Simulation summary

optB88-vdW predicts that TiWAs2 (space group Imm2) (+1% biaxial strain in the (010) plane, other dimensions held) (remark: without LO-TO splitting) has a top zone-centre optical mode of 302 cm-1.
SevenNet-l3i5 (machine-learned potential) predicts that Fe₄SrRbAs₄ (space group C2/m) (remark: without LO-TO splitting) has a top zone-centre optical mode of 277 cm-1.